KIrO2 (R-3m, #166) | r²SCAN | modulus of rigidity 80 GPa | E-modulus 201 GPa
PdAu3Be4 (Im-3m, #229) | r²SCAN | modulus of rigidity 56 GPa | E-modulus 152 GPa
LiGaSiSe4 (I-4, #82) | r2SCAN+rVV10 | modulus of rigidity 20 GPa | E-modulus 49 GPa
TiVC (I-42d) | r²SCAN | modulus of rigidity 113 GPa | E-modulus 288 GPa
NiAu3O6 (P3121, #152) | r2SCAN+U | modulus of rigidity 22 GPa | E-modulus 59 GPa
BaSr2As (R-3m) | r2SCAN+rVV10 | modulus of rigidity 6 GPa | E-modulus 16 GPa
CaNiCo2O6 (P63/m, #176) | r²SCAN | modulus of rigidity 65 GPa | E-modulus 167 GPa
Re7Mn2Cu (P-6m2, #187) | r²SCAN | modulus of rigidity 117 GPa | E-modulus 303 GPa
CuNb2O6 (I222, #23) | r2SCAN+U | modulus of rigidity 82 GPa
ZrNb3Zn (P4mm, #99) | GGA-PBEsol | modulus of rigidity 36 GPa | E-modulus 101 GPa
alpha-Al2S3 (P61, #169) | r²SCAN | modulus of rigidity 26 GPa | E-modulus 63 GPa
NbTeI (R3m, #160) | r2SCAN+rVV10 | modulus of rigidity 23 GPa | E-modulus 59 GPa
Mg2HfN2 (P63mc, #186) | r2SCAN+rVV10 | modulus of rigidity 70 GPa | E-modulus 176 GPa
BaAu2Ga2 (I4/mmm, #139) | r2SCAN+rVV10 | modulus of rigidity 20 GPa | E-modulus 54 GPa
HfTaCo4 (F-43m, #216) | r²SCAN | modulus of rigidity 87 GPa | E-modulus 228 GPa
K6MgAu8 (Immm, #71) | r2SCAN+rVV10 | modulus of rigidity 17 GPa | E-modulus 46 GPa
TaOBr3 (P42/mnm, #136) | r2SCAN+rVV10 | modulus of rigidity 17 GPa | E-modulus 42 GPa
HfTa2Fe3Sb3 (Imm2, #44) | r²SCAN | modulus of rigidity 89 GPa | E-modulus 226 GPa
Y3Zr9Pt9Au3Sb16 (R3, #146) | r²SCAN | modulus of rigidity 50 GPa | E-modulus 131 GPa
Sc4In2O9 (P-3c1, #165) | r²SCAN | modulus of rigidity 79 GPa | E-modulus 208 GPa
LiMg3PtAg3 (R-3m, #166) | r2SCAN+rVV10 | modulus of rigidity 25 GPa | E-modulus 68 GPa
Nb3Sb2Te5 (I-43m, #217) | r²SCAN | modulus of rigidity 70 GPa | E-modulus 170 GPa
Pd3B2 (R-3c, #167) | r²SCAN | modulus of rigidity 62 GPa | E-modulus 166 GPa
BaHgBi (P3m1) | r²SCAN | modulus of rigidity 15 GPa | E-modulus 39 GPa
LiRh2Ga3 (P-3m1) | GGA-PBEsol | modulus of rigidity 57 GPa | E-modulus 151 GPa
TaW2 (I4/mmm, #139) | r²SCAN | modulus of rigidity 129 GPa | E-modulus 336 GPa
RbNaMgSb (P4/nmm, #129) | r²SCAN | modulus of rigidity 9 GPa | E-modulus 23 GPa
LaThSe2 (P4/mmm, #123) | GGA-PBEsol | modulus of rigidity 33 GPa | E-modulus 90 GPa
Ag2ZnSiO4 (Pc, #7) | r²SCAN | modulus of rigidity 18 GPa | E-modulus 52 GPa
LiPr2FeO6 (P21/c) | r²SCAN | modulus of rigidity 68 GPa | E-modulus 168 GPa
Zn3Al5SiSb3Te4 (Pm, #6) | r2SCAN+rVV10 | modulus of rigidity 29 GPa | E-modulus 75 GPa
BaSr2Y2Cu2PtO10 (Cm) | r2SCAN+U | modulus of rigidity 52 GPa | E-modulus 135 GPa